Simulation summary

CH₂C(O)O on the (111) surface of molybdenum by r2SCAN+rVV10//rev-vdW-DF2 (remark: the same calculation in rev-vdW-DF2 missed its lab check) → ΔEf (vs. CH₄(g), H₂O(g), H₂(g)) 0.28 eV
amorphous In-Ga-Zn oxide (In:Ga:Zn = 5:1:6), O atom (bonded to 2 In and 2 Zn at 2.01 to 2.13 Å), defect-free, quenched sample 1 by HSE06 on r2SCAN geometries (remark: such values missed their lab check; a learned potential made the glass; the sign means little, as η is near 1) → ¹⁷O NMR quadrupolar coupling parameter C_Q 3.11 MHz
a-InGaZnO (In:Ga:Zn = 4:1:1), In atom (bonded to 5 O and 1 H; to 6 O without the defect; 1.81 Å from the defect) at interstitial H (charge -1; as H on metal; nearest metals Zn at 1.8 Å, In at 1.8 Å, In at 2.8 Å, Ga at 2.9 Å and In at 3.0 Å) by r2SCAN (remark: not checked against measurements; a learned potential made the glass; usually not the lowest form at this charge; without the cell's charged background, about 0.2 eV higher per unit of positive charge; with the core hole its sign may differ) → ΔEB(In 1s, initial state) with respect to the pristine-film In average -0.01 eV, defect-induced initial-state shift in the In 1s binding energy of the same atom -0.30 eV
amorphous InGaZnO4, Zn atom (neighbours O at 1.91, 1.93, 1.97 and 2.09 Å; nearest metal Ga at 3.06 Å; 4.44 Å from the defect) at an O vacancy holding one H (charge 0; as H on metal; the missing O was bonded to 2 Ga and 1 Zn; nearest metals Ga at 1.9 Å, Zn at 2.5 Å, Ga at 2.9 Å, Ga at 3.0 Å and In at 3.6 Å) by r2SCAN (remark: a learned potential made the glass; this form is never the stable one in HSE06) → integrated s spin density within the atom's PAW sphere 0.003 electrons, p-electron spin moment of the atom within its PAW sphere 0.002 electrons, d-orbital spin population in the atom's PAW sphere 0.001 electrons
Si, substitutional nitrogen adjacent to substitutional boron, most stable geometry for each charge state by r2SCAN → lowest eigenvalue of the elastic dipole tensor in charge state 0 (positive for lattice expansion) -24.4 eV, middle principal value of the elastic dipole tensor Pij at q = 0 (positive = expands the crystal) -24.4 eV, largest eigenvalue of the defect force-dipole tensor at charge 0 (positive when the defect expands the lattice) -4.3 eV
amorphous SiO₂ with 4.1×10¹⁴ OH/cm², reaction C8H11O3Si* + H* → C8H12O3Si at a full inhibitor layer of trimethoxy(phenyl)silane (bound by SiPh(OMe)3 + H* → SiC8H11O2* + CH4O; 2.1 per nm²), A = 1.45 nm² per cell by transition-state theory on r2SCAN+rVV10 (remark: this method missed its lab check on layers' densities and losses; one patch of a glass that a learned potential made; the reference surface relaxed to a lower form; the slab has a lower form; with estimated vibrations) → forward log10 A (A in s⁻¹, 250 °C) 12.5, common logarithm of the forward-reaction rate coefficient in s⁻¹ at 250 °C -4.3
the gas-phase reaction SiH3I → SiH2 + HI by rev-vdW-DF2//PBE0-D3(BJ) (remark: not checked against measurements) → ΔH_298K of reaction 293.0 kJ mol⁻¹
fluorine interstitial defect in a-In-Ga-O, In/Ga = 3/1, fluoride site at q = -1, F–In bond lengths 2.20 and 2.25 Å, Fermi level at the CBM, referenced to ½F₂ by DD-PBE0 (remark: a learned potential made the glass; not checked against measurements; one site in one model) → formation energy in charge state -1 -3.28 eV
the reaction CH3NC* → CH2NC* + H* on Co/Si-terminated CoSi(100) by harmonic transition-state theory on r2SCAN+rVV10//rev-vdW-DF2 (remark: the same calculation in rev-vdW-DF2 missed its lab check on barriers; the slab's lower magnetic state isn't used) → log10 of the rate constant of the forward reaction in s⁻¹ at 200 °C 1.1, log10 of the rate constant of the forward reaction in s⁻¹ at 300 °C 2.8, log10 of the rate constant of the forward reaction in s⁻¹ at 400 °C 4.0, log10 of the site-normalized backward rate constant in s⁻¹ at unit coverages, 300 °C 8.5
amorphous Al2O3 with 7.2 OH per nm², reaction O-H* + RuO4 → O-RuO3(OH)*, 1.11 nm² cell, gas at 10 Pa by transition-state theory on rev-vdW-DF2//r2SCAN+rVV10 (remark: this method missed its lab check on sticking probabilities; includes a surface proton's move; one patch of a glass that a learned potential made; other bonds change too; the slab has a lower form; with estimated vibrations) → log10 of the first-order rate constant for reaction of the adsorbed species, in s⁻¹, at 250 °C 1.1
NF₃ on a-Si₃N₄ with 4.3 NH₂ and 4.3 NH per nm², coverage 0.86 per nm², reacted: split into N2 (with N from the surface, unbound), 2 × F (on Si) and HF (with H from the surface, unbound), 3 F-N bonds opened by rev-vdW-DF2//r2SCAN+rVV10 (remark: not checked against measurements; one small patch, and a learned potential made the glass; the surface is metastable, as it has a lower form; other products may be lower) → E_ads for reactive adsorption from the gas phase (negative if exothermic) -7.96 eV
hcp Ti, tin-vacancy complex, in the lowest-lying minimum on its diffusion path by r2SCAN (remark: a rival form or path lies close; the same calculation in PBEsol missed its lab check) → trace of the relaxation volume tensor -3.0 Å³
an O vacancy with 2 N in place of 2 O beside it near the interface of amorphous Al2O3 on amorphous InGaZnO4, 0.2 Å into the amorphous InGaZnO4 from interface 1 by TASK (remark: one site in one model; includes a wider rearrangement of the stack; an unsure charge correction; the same calculation in HSE06 missed its lab check) → +4/0 trap level above the valence band edge of amorphous InGaZnO₄ 1.75 eV
Si₂Ti [Fddd], interstitial oxygen atom, axes labelled so that c > b > a by RPBE (remark: not checked against measurements) → formation energy relative to the most stable O site in the extreme Ti-rich limit, where a native defect has zero formation energy 0.36 eV, formation energy relative to the most stable O site in the extreme Si-rich limit, where a native defect has zero formation energy 1.03 eV, formation energy above that of the most favorable O site, for chemical potentials at the middle of their allowed range 0.00 eV
amorphous In-Zn oxide (In:Zn = 2:1), O atom (bonded to 2 In and 2 Zn; 3.86 Å from the defect) at an O vacancy holding one H (charge -1; as H on metal; the missing O was bonded to 3 In and 1 Zn; nearest metals Zn at 1.8 Å, In at 1.8 Å, In at 2.2 Å, Zn at 2.9 Å and In at 3.2 Å) by HSE06 on r2SCAN geometries (remark: such values missed their lab check; a learned potential made the glass; it may ionize in a larger cell; metals trap two of the electrons, and in HSE06 such forms are almost never as stable as charge +1) → ¹⁷O NMR quadrupolar coupling parameter C_Q 2.36 MHz
C49 Si₂Zr by rev-vdW-DF2 → E_f -0.66 eV per atom [experiment: formation enthalpy = -159.4 kJ/mol (orthorhombic, 298 K)]
thermal ALD of RhAl on Al/Rh-terminated RhAl(110) from [RhCl(CO)2]2, then AlH(CH3)2, doses: 10 Pa for 2 s then 100 Pa for 10 s, with 5 s purges by a mean-field microkinetic model on RPBE//rev-vdW-DF2 (worse than guessing on published processes) (remark: this model missed its lab check; growth from the precursor alone may be false; the model has no sink for the precursor's carbon, so any that stays limits growth; unlimited, CVD-like growth from an endless supply of gas, off the film's composition, with solid C favoured) → net Al GPC at 300 °C 0.039 atoms/nm², net Rh GPC at 300 °C 22 atoms/nm², net Al GPC at 400 °C 8.0 atoms/nm², net Rh GPC at 400 °C 66 atoms/nm²
Mo(C₆H₆)₂ on the TiN(111) surface passivated by 1 ML of oxygen in the next nitrogen lattice sites, a third of it O-H groups and the rest bare O, molecularly adsorbed at 1.08 per nm² by r2SCAN+rVV10 (remark: an idealized termination) → substrate deformation energy E_def,sub 0.02 eV, adsorbate distortion energy 0.02 eV, E_int between the deformed adsorbate and surface -1.02 eV, change in nonlocal dispersion energy on adsorption -0.57 eV
P21/c ZrO₂ with 6.25% of the cations replaced by Ga, charge-balanced by O vacancies at 1.56% site concentration, in-plane cell vectors of the polar phase's (001) plane scaled by +3% biaxial strain, own orientation of lowest energy, one special quasi-random Zr₃₀Ga₂O₆₃ cell by LDA (remark: not checked against measurements) → pseudocubic short-axis length 5.058 angstrom, intermediate pseudocubic lattice parameter 5.157 angstrom, longest pseudocubic lattice constant 5.353 angstrom
isolated neutral Mn–Mo diatomic system, energies in the center-of-mass system, collision at zero impact parameter, lowest state found by scalar-relativistic LDA (remark: not checked against measurements) → classical turning point at 1000 eV 0.592 angstrom, classical turning point at 3000 eV 0.4112 angstrom
second transition state for Ti–O bond cleavage by aqueous F⁻ in the TiO₂ cluster model TiF₃-OTi(OH)₃, 3 further explicit waters, etchant at 1 mol/L, a path on which the metal first binds the new group; at this point: 3 H transfers by ωB97M-V/SMD//B3LYP-D4 → Wiberg bond index (WBI) for the Ti-O bond to the departing group 0.81, IAO net charge q(Ti) of the central atom 1.60 e, intrinsic atomic orbital (IAO) charge of the departing oxygen -0.82 e
Mo₂N [I4₁/amd], titanium diffusing by the vacancy mechanism, Mo-site substitutional–vacancy pair, vacancy also on the Mo site by PBEsol on r2SCAN geometries (remark: the same calculation in r2SCAN missed its lab check; the host's order may not be its lowest; the perfect host can distort, which makes this less sure; may not be converged with the cell's size; a lower path may be missing) → activation energy of diffusion at a fixed vacancy concentration 2.88 eV
the aqueous reaction H2O + GeH2(SiH3)2 → H2 + GeH(OH)(SiH3)2, undissociated molecules at 1 mol/L in pure water, no explicit solvent by DLPNO-CCSD(T)/CBS//B3LYP-D4 plus ωB97M-V/SMD solvation (remark: checked against only a few measurements) → reaction Gibbs energy ΔrG at 25 °C 15.6 kJ mol⁻¹
cubic AsB, gallium incorporated on the boron sublattice, defect conc. 1E20/cm³, charge 0 by r2SCAN + T-matrix and Boltzmann transport (remark: this method missed its lab check) → mean phonon relaxation rate due to defect scattering at 1.5 THz 0.26 ns⁻¹, mean phonon relaxation rate due to defect scattering at 2 THz 1.0 ns⁻¹, mean phonon relaxation rate due to defect scattering at 3 THz 19 ns⁻¹, mean phonon relaxation rate due to defect scattering at 4 THz 130 ns⁻¹, mean phonon relaxation rate due to defect scattering at 6 THz 54 ns⁻¹, mean phonon relaxation rate due to defect scattering at 8 THz 28 ns⁻¹